| formula | case | functional | remark | result |
|---|---|---|---|---|
| periodic (111) heterostructure of alternating SrTiO₃ and SrHfO₃ perovskite layers | stress-free P21/c phase, 1/3 cation-plane repeat, referred to the pseudocubic cell with a ≤ b ≤ c | PBEsol on r2SCAN+rVV10 geometries | not checked against measurements | mean Born effective charge of Sr along a 2.48 e; mean Born effective charge of Sr along b 2.53 e; mean Born effective charge of Sr along c 2.53 e; mean Born effective charge of Ti along a 6.29 e; mean Born effective charge of Ti along b 6.17 e; mean Born effective charge of Ti along c 6.17 e |
| RP-phase Sr₂TiO₄ with 1 Ba_Sr per 4 f.u. | SG P4mm, stress = 0, ideal RP axes a ≤ b | PBEsol on r2SCAN+rVV10 geometries | not checked against measurements | mean Born effective charge of Sr along a 2.39 e; mean Born effective charge of Sr along b 2.39 e; mean Born effective charge of Sr along c 2.71 e; mean Born effective charge of Ba along a 2.61 e; mean Born effective charge of Ba along b 2.61 e; mean Born effective charge of Ba along c 2.97 e |
| perovskite SrTiO3 with 1 Bi for Sr and 1 Na for Sr in 4 formula units | lowest arrangement found, stress-free, space group Pm, pseudocubic axes a ≤ b ≤ c | PBEsol on r2SCAN+rVV10 geometries | not checked against measurements | mean Born effective charge of Sr along a 2.55 e; mean Born effective charge of Sr along b 2.60 e; mean Born effective charge of Sr along c 2.54 e; mean Born effective charge of Na along a 1.22 e; mean Born effective charge of Na along b 1.20 e; mean Born effective charge of Na along c 1.19 e |
| periodic (111) heterostructure of alternating SrTiO₃ and LaAlO₃ perovskite layers | 2 and 2 cation planes in turn, stress-free, space group R3, pseudocubic axes a ≤ b ≤ c | PBEsol on r2SCAN+rVV10 geometries | not checked against measurements; functionals give different space groups | mean Born effective charge of Sr along a 2.61 e; mean Born effective charge of Sr along b 2.61 e; mean Born effective charge of Sr along c 2.61 e; mean Born effective charge of La along a 4.35 e; mean Born effective charge of La along b 4.35 e; mean Born effective charge of La along c 4.35 e |
| (Ta, N) co-substituted perovskite SrTiO₃ (1 Ta on Ti sites and 1 N on O sites per 8 formula units) | stress-free P1 cell, most stable ordering found, pseudocubic frame with a ≤ b ≤ c | PBEsol on r2SCAN+rVV10 geometries | not checked against measurements | mean Born effective charge of Sr along a 2.53 e; mean Born effective charge of Sr along b 2.53 e; mean Born effective charge of Sr along c 2.56 e; mean Born effective charge of Ti along a 7.06 e; mean Born effective charge of Ti along b 7.03 e; mean Born effective charge of Ti along c 6.90 e |
| Ca-alloyed SrTiO₃ perovskite with 4 Ca on the Sr sublattice per 8 formula units | (001) layer, ε_biaxial = -1%, one quasi-random configuration, SG Pm, pseudocubic setting with a ≤ b | PBEsol on r2SCAN+rVV10 geometries | not checked against measurements; for one orientation of the dopants | mean Born effective charge of Sr along a 2.52 e; mean Born effective charge of Sr along b 2.48 e; mean Born effective charge of Sr along c 2.58 e; mean Born effective charge of Ca along a 2.48 e; mean Born effective charge of Ca along b 2.61 e; mean Born effective charge of Ca along c 2.47 e |
| Ruddlesden-Popper Sr3Ti2O7 | (001) film clamped to the lattice of SrRuO3, space group I4/mmm, the ideal Ruddlesden-Popper cell's axes a ≤ b | PBEsol on r2SCAN+rVV10 geometries | not checked against measurements | mean Born effective charge of Sr along a 2.44 e; mean Born effective charge of Sr along b 2.44 e; mean Born effective charge of Sr along c 2.69 e; mean Born effective charge of Ti along a 7.03 e; mean Born effective charge of Ti along b 7.03 e; mean Born effective charge of Ti along c 5.89 e |
| Sr₃Ti₂O₇ in the Ruddlesden-Popper structure | (001) film clamped to the lattice of LaNiO3, space group Ccce, the ideal Ruddlesden-Popper cell's axes a ≤ b | PBEsol on r2SCAN+rVV10 geometries | not checked against measurements | mean Born effective charge of Sr along a 2.45 e; mean Born effective charge of Sr along b 2.45 e; mean Born effective charge of Sr along c 2.68 e; mean Born effective charge of Ti along a 7.30 e; mean Born effective charge of Ti along b 7.30 e; mean Born effective charge of Ti along c 5.56 e |
| Zr-alloyed SrTiO₃ perovskite with 1 Zr on the Ti sublattice per 4 formula units | stress-free, space group P1, pseudocubic axes a ≤ b ≤ c | PBEsol on r2SCAN+rVV10 geometries | not checked against measurements; its symmetry isn't settled | mean Born effective charge of Sr along a 2.49 e; mean Born effective charge of Sr along b 2.50 e; mean Born effective charge of Sr along c 2.62 e; mean Born effective charge of Zr along a 6.48 e; mean Born effective charge of Zr along b 6.49 e; mean Born effective charge of Zr along c 6.54 e |
| Sn-alloyed SrTiO₃ perovskite with 5 Sn on the Ti sublattice per 8 formula units | one quasirandom arrangement, vanishing stress tensor, sp. gr. P1, pseudocubic directions labeled so that a ≤ b ≤ c | PBEsol on r2SCAN+rVV10 geometries | not checked against measurements; its symmetry isn't settled | mean Born effective charge of Sr along a 2.51 e; mean Born effective charge of Sr along b 2.54 e; mean Born effective charge of Sr along c 2.58 e; mean Born effective charge of Ti along a 6.24 e; mean Born effective charge of Ti along b 6.23 e; mean Born effective charge of Ti along c 5.79 e |
| perovskite SrTiO3 with 1 Hf for Ti in 4 formula units | (001) film at +1% biaxial strain, space group P1, pseudocubic axes a ≤ b | PBEsol on r2SCAN+rVV10 geometries | not checked against measurements; for one orientation of the dopants | mean Born effective charge of Sr along a 2.54 e; mean Born effective charge of Sr along b 2.55 e; mean Born effective charge of Sr along c 2.54 e; mean Born effective charge of Hf along a 6.38 e; mean Born effective charge of Hf along b 6.38 e; mean Born effective charge of Hf along c 6.49 e |
| Ba-alloyed SrTiO₃ perovskite with 4 Ba on the Sr sublattice per 8 formula units | one quasi-random cell, (001) film clamped to the lattice of SrRuO3, space group P42mc, pseudocubic axes a ≤ b | PBEsol on r2SCAN+rVV10 geometries | not checked against measurements; for one orientation of the dopants | mean Born effective charge of Sr along a 2.57 e; mean Born effective charge of Sr along b 2.57 e; mean Born effective charge of Sr along c 2.62 e; mean Born effective charge of Ba along a 2.74 e; mean Born effective charge of Ba along b 2.74 e; mean Born effective charge of Ba along c 2.85 e |
| Hf-alloyed SrTiO₃ perovskite with 1 Hf on the Ti sublattice per 4 formula units | (001)-oriented film fully strained on SrVO₃, P4 symmetry, pseudocubic axes a ≤ b | PBEsol on r2SCAN+rVV10 geometries | not checked against measurements; for one orientation of the dopants | mean Born effective charge of Sr along a 2.47 e; mean Born effective charge of Sr along b 2.47 e; mean Born effective charge of Sr along c 2.68 e; mean Born effective charge of Hf along a 6.40 e; mean Born effective charge of Hf along b 6.40 e; mean Born effective charge of Hf along c 6.10 e |
| perovskite SrTiO3 with 1 Zn for Ti and 2 Ta for Ti in 4 formula units | lowest arrangement found, stress-free, space group P1, pseudocubic axes a ≤ b ≤ c | PBEsol on r2SCAN+rVV10 geometries | not checked against measurements | mean Born effective charge of Sr along a 2.55 e; mean Born effective charge of Sr along b 2.57 e; mean Born effective charge of Sr along c 2.61 e; mean Born effective charge of Ta along a 7.08 e; mean Born effective charge of Ta along b 6.94 e; mean Born effective charge of Ta along c 7.07 e |
| perovskite-structured SrTiO₃ | (111) film clamped to the lattice of BaSnO3, space group Cc, pseudocubic axes a ≤ b ≤ c | PBEsol on r2SCAN+rVV10 geometries | not checked against measurements | mean Born effective charge of Sr along a 2.55 e; mean Born effective charge of Sr along b 2.57 e; mean Born effective charge of Sr along c 2.57 e; mean Born effective charge of Ti along a 5.60 e; mean Born effective charge of Ti along b 5.72 e; mean Born effective charge of Ti along c 5.73 e |
| perovskite-structured SrTiO₃ | (111) layer biaxially strained by -3%, C2/m space group, pseudocubic axes a, b, c sorted from shortest to longest | PBEsol on r2SCAN+rVV10 geometries | not checked against measurements | mean Born effective charge of Sr along a 2.52 e; mean Born effective charge of Sr along b 2.56 e; mean Born effective charge of Sr along c 2.56 e; mean Born effective charge of Ti along a 7.23 e; mean Born effective charge of Ti along b 7.29 e; mean Born effective charge of Ti along c 7.29 e |
| Ruddlesden-Popper Sr3Ti2O7 | (001) film at +1% biaxial strain, space group I4/mmm, the ideal Ruddlesden-Popper cell's axes a ≤ b | PBEsol on r2SCAN+rVV10 geometries | not checked against measurements | mean Born effective charge of Sr along a 2.43 e; mean Born effective charge of Sr along b 2.43 e; mean Born effective charge of Sr along c 2.69 e; mean Born effective charge of Ti along a 6.97 e; mean Born effective charge of Ti along b 6.97 e; mean Born effective charge of Ti along c 5.95 e |
| perovskite SrTiO3 with 1 Sc for Ti and 1 Ta for Ti in 8 formula units | lowest arrangement found, stress-free, space group P1, pseudocubic axes a ≤ b ≤ c | PBEsol on r2SCAN+rVV10 geometries | not checked against measurements; functionals give different space groups | mean Born effective charge of Sr along a 2.55 e; mean Born effective charge of Sr along b 2.55 e; mean Born effective charge of Sr along c 2.53 e; mean Born effective charge of Ti along a 6.75 e; mean Born effective charge of Ti along b 6.77 e; mean Born effective charge of Ti along c 6.53 e |
| Ruddlesden-Popper Sr5Ti4O13 | (001) film at +3% biaxial strain, space group Cmc21, the ideal Ruddlesden-Popper cell's axes a ≤ b | PBEsol on r2SCAN+rVV10 geometries | not checked against measurements | mean Born effective charge of Sr along a 2.51 e; mean Born effective charge of Sr along b 2.51 e; mean Born effective charge of Sr along c 2.62 e; mean Born effective charge of Ti along a 5.93 e; mean Born effective charge of Ti along b 5.93 e; mean Born effective charge of Ti along c 6.29 e |
| Sr₄Ti₃O₁₀ in the Ruddlesden-Popper structure | stress-free, space group Cmce, the ideal Ruddlesden-Popper cell's axes a ≤ b | PBEsol on r2SCAN+rVV10 geometries | not checked against measurements; its symmetry isn't settled | mean Born effective charge of Sr along a 2.47 e; mean Born effective charge of Sr along b 2.47 e; mean Born effective charge of Sr along c 2.67 e; mean Born effective charge of Ti along a 7.14 e; mean Born effective charge of Ti along b 7.14 e; mean Born effective charge of Ti along c 6.19 e |
| a (110) superlattice of rock-salt SrO and BaO | 2 and 2 cation planes in turn, stress-free, space group Pmmn, pseudocubic axes a ≤ b | PBEsol on r2SCAN+rVV10 geometries | not checked against measurements | mean Born effective charge of Sr along a 2.51 e; mean Born effective charge of Sr along b 2.51 e; mean Born effective charge of Sr along c 2.37 e; mean Born effective charge of Ba along a 2.69 e; mean Born effective charge of Ba along b 2.69 e; mean Born effective charge of Ba along c 2.91 e |
| perovskite-structured SrHfO₃ | (111) film at 0% biaxial strain, space group Pnma, pseudocubic axes a ≤ b ≤ c | PBEsol on r2SCAN+rVV10 geometries | not checked against measurements | mean Born effective charge of Sr along a 2.47 e; mean Born effective charge of Sr along b 2.53 e; mean Born effective charge of Sr along c 2.53 e; mean Born effective charge of Hf along a 5.73 e; mean Born effective charge of Hf along b 5.71 e; mean Born effective charge of Hf along c 5.71 e |
| SrHfO₃ (perovskite) with vacancy concentrations of 1/8 V_Hf and 2/8 V_O per formula unit | stress-free P1 cell, most stable ordering found, pseudocubic frame with a ≤ b ≤ c | PBEsol on r2SCAN+rVV10 geometries | not checked against measurements | mean Born effective charge of Sr along a 2.50 e; mean Born effective charge of Sr along b 2.53 e; mean Born effective charge of Sr along c 2.42 e; mean Born effective charge of Hf along a 5.10 e; mean Born effective charge of Hf along b 5.03 e; mean Born effective charge of Hf along c 5.35 e |
| Ruddlesden-Popper Sr2TiO4 | (001) film at 0% biaxial strain, space group I4/mmm, the ideal Ruddlesden-Popper cell's axes a ≤ b | PBEsol on r2SCAN+rVV10 geometries | not checked against measurements | mean Born effective charge of Sr along a 2.38 e; mean Born effective charge of Sr along b 2.38 e; mean Born effective charge of Sr along c 2.71 e; mean Born effective charge of Ti along a 7.02 e; mean Born effective charge of Ti along b 7.02 e; mean Born effective charge of Ti along c 5.15 e |
| periodic (001) heterostructure of alternating SrTiO₃ and SrHfO₃ perovskite layers | 1 and 1 cation planes in turn, stress-free, space group Pc, pseudocubic axes a ≤ b | PBEsol on r2SCAN+rVV10 geometries | not checked against measurements; its symmetry isn't settled | mean Born effective charge of Sr along a 2.50 e; mean Born effective charge of Sr along b 2.50 e; mean Born effective charge of Sr along c 2.60 e; mean Born effective charge of Ti along a 6.25 e; mean Born effective charge of Ti along b 6.25 e; mean Born effective charge of Ti along c 6.09 e |
| Sr₂TiO₄ in the Ruddlesden-Popper structure | (001) film clamped to the lattice of SrRuO3, space group I4/mmm, the ideal Ruddlesden-Popper cell's axes a ≤ b | PBEsol on r2SCAN+rVV10 geometries | not checked against measurements | mean Born effective charge of Sr along a 2.37 e; mean Born effective charge of Sr along b 2.37 e; mean Born effective charge of Sr along c 2.72 e; mean Born effective charge of Ti along a 6.92 e; mean Born effective charge of Ti along b 6.92 e; mean Born effective charge of Ti along c 5.23 e |
| perovskite SrTiO₃ with 1 Y substituting for Ti and 1 H interstitial per 8 formula units | stress-free P1 cell, most stable ordering found, pseudocubic frame with a ≤ b ≤ c | PBEsol on r2SCAN+rVV10 geometries | not checked against measurements | mean Born effective charge of Sr along a 2.48 e; mean Born effective charge of Sr along b 2.53 e; mean Born effective charge of Sr along c 2.62 e; mean Born effective charge of Ti along a 6.39 e; mean Born effective charge of Ti along b 6.02 e; mean Born effective charge of Ti along c 5.61 e |
| perovskite SrTiO₃ supercell of 8 formula units with 1 Ti replaced by Zn and 1 O removed | stress-free P1 cell, most stable ordering found, pseudocubic frame with a ≤ b ≤ c | PBEsol on r2SCAN+rVV10 geometries | not checked against measurements; its symmetry isn't settled | mean Born effective charge of Sr along a 2.61 e; mean Born effective charge of Sr along b 2.49 e; mean Born effective charge of Sr along c 2.51 e; mean Born effective charge of Ti along a 6.53 e; mean Born effective charge of Ti along b 6.72 e; mean Born effective charge of Ti along c 6.76 e |
| Ruddlesden-Popper Sr₂TiO₄ with 1 K_Sr + 1 Ta_Ti in a supercell of 4 formula units | lowest arrangement found, stress-free, space group Pmm2, the ideal Ruddlesden-Popper cell's axes a ≤ b | PBEsol on r2SCAN+rVV10 geometries | not checked against measurements | mean Born effective charge of Sr along a 2.38 e; mean Born effective charge of Sr along b 2.38 e; mean Born effective charge of Sr along c 2.71 e; mean Born effective charge of K along a 1.11 e; mean Born effective charge of K along b 1.11 e; mean Born effective charge of K along c 1.34 e |
| Hf-alloyed SrTiO₃ perovskite with 1 Hf on the Ti sublattice per 4 formula units | (001)-oriented film fully strained on LaNiO₃, P4 symmetry, pseudocubic axes a ≤ b | PBEsol on r2SCAN+rVV10 geometries | not checked against measurements; for one orientation of the dopants | mean Born effective charge of Sr along a 2.47 e; mean Born effective charge of Sr along b 2.47 e; mean Born effective charge of Sr along c 2.68 e; mean Born effective charge of Hf along a 6.40 e; mean Born effective charge of Hf along b 6.40 e; mean Born effective charge of Hf along c 6.04 e |
| perovskite SrTiO3 with 1 Sc for Ti and 1 interstitial H in 8 formula units | lowest arrangement found, stress-free, space group P1, pseudocubic axes a ≤ b ≤ c | PBEsol on r2SCAN+rVV10 geometries | not checked against measurements | mean Born effective charge of Sr along a 2.53 e; mean Born effective charge of Sr along b 2.53 e; mean Born effective charge of Sr along c 2.59 e; mean Born effective charge of Ti along a 6.67 e; mean Born effective charge of Ti along b 6.37 e; mean Born effective charge of Ti along c 6.38 e |
| N-substituted SrHfO₃ perovskite (2 N replacing O, 1 O vacancy, 8-f.u. cell) | stress-free P1 cell, most stable ordering found, pseudocubic frame with a ≤ b ≤ c | PBEsol on r2SCAN+rVV10 geometries | not checked against measurements | mean Born effective charge of Sr along a 2.45 e; mean Born effective charge of Sr along b 2.50 e; mean Born effective charge of Sr along c 2.54 e; mean Born effective charge of Hf along a 5.48 e; mean Born effective charge of Hf along b 5.12 e; mean Born effective charge of Hf along c 5.63 e |